First-principles data

non-crystalline RuO2 skin on Ru(0001) carrying 3.8 OH groups per nm² (native oxide of ruthenium, modelled), H2O adsorbed on a full inhibitor layer of butanethiol (bound by BuSH + OH* → C4H9S* + H2O; 3.8 per nm²), lateral cell area 1.57 nm², under 10 Pa of gas by transition-state theory on rev-vdW-DF2//r²SCAN+rVV10 (remark: r2SCAN+rVV10 missed its lab check on layers' densities and losses; its electronic state is in doubt; one patch of a glass that a learned potential made) => log10 of the equilibrium fractional coverage by the intact molecule, ignoring reactions (250 °C) -6.2
a-HfO2 (6.7 OH/nm²), trimethylgallium adsorbed on a full inhibitor layer of (dimethylamino)trimethylsilane (bound by SiMe3(NMe2) + H* → SiC3H9* + C2H7N; 2.5 per nm²), lateral cell area 1.19 nm², under 10 Pa of gas by transition-state theory on optB88-vdW//r²SCAN+rVV10 (remark: not checked against measurements; one patch of a glass that a learned potential made; with estimated vibrations) => log10 of the equilibrium fractional coverage by the intact molecule, ignoring reactions (250 °C) -9.8
bare Cu(111), tricarbonyl(trimethylenemethane)ruthenium adsorbed on a full inhibitor layer of butanoic acid (bound by nPrCOOH → C4H7O2* + ½ H2; 6.1 per nm²), 1.48 nm² cell, gas at 10 Pa by transition-state theory on optB88-vdW//r²SCAN+rVV10 (remark: not checked against measurements; with estimated vibrations) => log10 of the equilibrium fractional coverage by the intact molecule, ignoring reactions (250 °C) -9.3
bare Ru(0001), RuO4 adsorbed on a full inhibitor layer of benzenethiol (bound by PhSH → C6H5S* + ½ H2; 1.9 per nm²), less one molecule per cell,, 1.57 nm² cell, gas at 10 Pa by transition-state theory on optB88-vdW//r²SCAN+rVV10 (remark: not checked against measurements; with estimated vibrations) => log10 of the equilibrium fractional coverage by the intact molecule, ignoring reactions (250 °C) 0.0
TiN(100) (clean surface), Mo(CO)6 adsorbed on a full inhibitor layer of methanesulfonic acid (bound by MeSO3H → CH3SO3* + ½ H2; 5.6 per nm²), lateral cell area 1.78 nm², under 10 Pa of gas by transition-state theory on r²SCAN+rVV10 (remark: not checked against measurements; with estimated vibrations) => log10 of the equilibrium fractional coverage by the intact molecule, ignoring reactions (250 °C) -9.9
dried non-crystalline SiO2 featuring exposed, strained Si sites and free OH groups at an areal density of 1.4 nm⁻², tetrakis(dimethylamido)hafnium adsorbed on a full inhibitor layer of aniline (bound by aniline → C6H6N* + H*; 1.4 per nm²), lateral cell area 1.45 nm², under 10 Pa of gas by transition-state theory on ωB97M-V//r²SCAN+rVV10 (remark: not checked against measurements; one patch of a glass that a learned potential made; the slab has a lower form; with estimated vibrations) => log10 of the equilibrium fractional coverage by the intact molecule, ignoring reactions (250 °C) -0.1
wurtzite CoO(0001) with 5.7 bridging OH per nm² (a model of cobalt's native oxide), carrying the product of Mo(CO)6 → Mo(CO)5* + CO, H2 adsorbed, lateral cell area 1.40 nm², under 10 Pa of gas by transition-state theory on r²SCAN+rVV10 (remark: not checked against measurements) => log10 of the equilibrium fractional coverage by the intact molecule, ignoring reactions (250 °C) -7.6
bare W(110), Mo(C6H6)2 adsorbed on a full inhibitor layer of aniline (bound by aniline → C6H6N* + ½ H2; 2.7 per nm²), less one molecule per cell,, 1.48 nm² cell, gas at 10 Pa by transition-state theory on r²SCAN+rVV10 (remark: not checked against measurements; a structure isn't fully relaxed; with estimated vibrations) => log10 of the equilibrium fractional coverage by the intact molecule, ignoring reactions (250 °C) -0.9
NiSi(010) (bare, space group Pnma, shortest axis b), tetrakis(dimethylamido)hafnium adsorbed on a full inhibitor layer of butanethiol (bound by BuSH → C4H9S* + H*; 4.4 per nm²), less one molecule per cell,, lateral cell area 1.13 nm², under 10 Pa of gas by transition-state theory on rev-vdW-DF2//r²SCAN+rVV10 (remark: not checked against measurements; crowded by its periodic images; the reference layer relaxed to a lower form; the slab has a lower form; with estimated vibrations) => log10 of the equilibrium fractional coverage by the intact molecule, ignoring reactions (250 °C) -10.6
a-Al2O3 (7.2 OH/nm²), MoO2Cl2 adsorbed on a full inhibitor layer of pinacolborane (bound by HBpin + H* → BC6H12O2* + H2; 2.7 per nm²), less one molecule per cell,, lateral cell area 1.11 nm², under 10 Pa of gas by transition-state theory on optB88-vdW//r²SCAN+rVV10 (remark: not checked against measurements; one patch of a glass that a learned potential made; the slab has a lower form; with estimated vibrations) => log10 of the equilibrium fractional coverage by the intact molecule, ignoring reactions (400 °C) -3.9